Calculated properties

RS-DDH predicts that a neutral Ca_{i} center in CaH2O2 [P-3m1] (45-atom cell) has a calculated largest spacing between adjacent energy levels near the Fermi level of 5.509 eV and a calculated occupied-unoccupied gap of 2.540 eV.
HSE06 gives a (001)-oriented PtScMg surface [Pnma] (4.1 Å film) (remark: doubtful: it includes the strain energy of another functional's geometry) a surface energy σ of 1.07 J/m².
r²SCAN predicts that half-Heusler BiPdHo has a density of electronic states g(E) within roughly 0.2 eV on either side of the Fermi level of 2.553 states/eV per atom, a mean Fermi velocity ⟨v_F⟩ of 0.817 10⁵ m/s, a spin polarization ratio near the Fermi energy of -88.53 % and a maximum atom-resolved spin moment of 3.569 Bohr magnetons.
HSE06 predicts that Ba2GeNAs [P21/m] has a minimum atomic pair distance r_min of 1.838 Å.
LDA predicts that V2Zr5C2N5 [P1] has a density of electronic states g(E) within roughly 0.4 eV on either side of the Fermi level of 0.391 states/eV per atom.
mBEEF gives a Ru_{Ti} center in geikielite (TiMgO3) (1 in 14) a total spin magnetic moment of the cell of 1.999 Bohr magnetons and a maximum atom-resolved spin moment of 1.555 Bohr magnetons.
HSE12s predicts that a (11-20)-oriented MoTi3C3N surface [R3m] (7.6 Å film) has a calculated bandgap energy of 0.00 eV.
SevenNet-l3i5 (machine-learned potential) predicts that AuCo2Zr2 [P4/mbm] has a C44 of 44.29 GPa, a Poisson's ratio (Voigt–Reuss–Hill average) of 0.376, a longitudinal sound velocity v_l (polycrystalline) of 4.471 km s⁻¹, a S-wave velocity of the polycrystalline material of 1.995 km s⁻¹ and an elastic Debye temperature θ_D of 262.9 K.